Computed values

Formula & Symmetry & Theory & Bulk elastic modulus [GPa] \\
\hline
AuBiPd5 & P4/mmm & PET-MAD-S 1.6 (machine-learned potential) & 134 \\